formula  space group  system  measured  method  theoretical E$_{gap}$ [eV]
ordered AlP$_{0.5}$As$_{0.5}$  #156  -  -  r²SCAN+D3(BJ)  2.07
lead germanide (PbGe$_{7}$)  #156  uniaxial strain ∥ [0001]: +1%  -  AM05+SOC  0.00
Sc2GaAlS6  Cm  -  -  LDA  0.47
zincblende AlP  #216  -  band gap 2.41 eV (zincblende, 298 K, indirect)  GGA-PBE  1.59
Na  #194  -  Na (phase not stated): band gap 0 eV (a metal, no gap)  r²SCAN+D3(BJ)  0.00
HfZrO4  P-4m2  +2.4% uniaxial strain along [001], other dimensions held  -  GW (G0W0 from LDA)  6.17
HfTiW4  F-43m  -  -  r²SCAN  0.00
alpha-quartz SiO$_{2}$  -  biaxial ε$_{∥}$ = +2.4%, (0001) plane  unstrained SiO2 (hexagonal, P3121): band gap 8.9 eV (direct)  HSE06@PBE  7.54
potassium lead zinc arsenide (K$_{2}$PbZnAs$_{2}$)  #187  same cell size and shape as K$_{2}$HgZnAs$_{2}$  -  HSEsol  0.00
Li$_{5}$PCl$_{2}$  #166  under 6 GPa pressure  -  GGA-PBEsol  0.63
HfZrMoN3  P3m1  +2.4% biaxial strain in the (0001) plane  -  optB88-vdW  0.00
Ti$_{2}$CO$_{2}$  #119  under 9 GPa pressure  -  GGA-PBEsol  0.57